Simulation summary

orthorhombic InGaAl3P5 (indium gallium aluminum phosphide) [Imm2] by PBEsol => polycrystalline longitudinal sound velocity 6.538 km s⁻¹, aggregate shear-wave velocity V_S 3.638 km s⁻¹, θ_D from elastic constants 435.2 K
orthorhombic Ga3Al2P3Sb2 [Imm2] by PBEsol => polycrystalline longitudinal sound velocity 5.370 km s⁻¹, aggregate shear-wave velocity V_S 3.071 km s⁻¹, θ_D from elastic constants 355.8 K